Simulation summary

| Compound | System | Functional | Remark | Isotropic hyperfine parameter a(⁶⁹Ga) [MHz] | Ga-69 dipolar hyperfine constant A_dip (A∥ = A_iso + 2A_dip) [MHz] |
|---|---|---|---|---|---|
| α-GaN | Ge_Ga-Li_Ga complex, charge 0, spin 1/2, about Cs symmetry, nucleus: Ga with 4 N at 1.94 to 1.96 Å, 4.36 Å from the atom with the most spin, mean of 2 alike | HSE06 | the isotropic part lacks core polarization | -6.21 | 0.82 |